Simulation summary

According to r2SCAN meta-GGA, rhombohedral MoTi₄C₅ (R-3m) has a DOS near E_F (about ±0.4 eV) of 0.247 states/eV per atom.
According to BEEF-vdW, the (11-20) surface plane of hexagonal ScS (P6₃/mmc) (3.6 Å film) (remark: doubtful: it includes the strain energy of another functional's geometry) has a surface energy per unit area of 0.84 J/m^2.
According to HSE06 hybrid DFT, the (001) surface plane of orthorhombic GaIrY (Pnma) (11.5 Å film) has a WF of 2.94 eV.
According to BEEF-vdW, Rb2In2PoTe (P-1) (remark: doubtful: it includes the strain energy of another functional's geometry) has an energy of mixing ΔE_mix (reference states: RbInPo and RbInTe, both in space group Cmcm) of 1.413 meV atom⁻¹.
According to HSE06 hybrid DFT, trigonal Hf₂N (P-3m1) has a DOS near E_F (about ±0.2 eV) of 0.515 states/eV per atom and an average band velocity magnitude at E_F of 4.417 10⁵ m/s.
At the r2SCAN+rVV10 level, a neutral Ar interstitial in Ag14InSn (P4/mmm) (32-atom cell, from the pure elements) shows a defect formation energy of 6.59 eV.
At the r2SCAN+rVV10 level, the (100) surface plane of monoclinic CrRbI₃ (C2/m) (6.8 Å film) shows a max. atomic spin moment m_s of 3.848 μB.
At the DD-RSH-CAM level, a neutral O vacancy in K2MoO2S2 (C2/c) (28-atom cell) shows a calculated largest spacing between adjacent energy levels near the Fermi level of 2.925 eV and a calculated E_gap (HOMO-LUMO) of 2.925 eV.
At the r2SCAN+rVV10 level, the (100) surface plane of orthorhombic AgCs₃F₄ (Immm) (10.1 Å film) shows a conduction band minimum below the vacuum level of 1.39 eV.
At the HSE06 hybrid DFT level, a neutral Bᵢ center in hexagonal Rh₆BaGe₄ (P-6m2) (33-atom cell) shows a DOS near E_F (about ±0.4 eV) of 0.270 states/eV per atom.
At the HSE06 hybrid DFT level, the (110) surface plane of cubic AgMgP (F-43m) (4.3 Å film) shows a calculated band gap E_g of 1.14 eV.
At the HSEsol level, the (001) surface plane of orthorhombic Al₃NiY (Pnma) (10.6 Å film) shows a DOS near E_F (about ±0.2 eV) of 0.370 states/eV per atom.
At the BLYP level, orthorhombic CuAu₂ (Pnma) (remark: doubtful: it includes the strain energy of another functional's geometry) shows a ΔE_f of 0.06 eV atom⁻¹.
At the HSE12s+SOC level, a sheet of CoI3 (R-3) (3 layers) shows a valence band maximum below the vacuum level of 5.66 eV.
At the HSE06 hybrid DFT level, a two-dimensional crystal of trigonal Re₂CoO₈ (P-3m1) (1 layer) (remark: doubtful) shows a calculated band gap E_g of 3.65 eV.
At the HSE06 hybrid DFT level, the (010) surface plane of orthorhombic AlTa₃ (Cmcm) (9.5 Å film) shows a WF of 4.51 eV.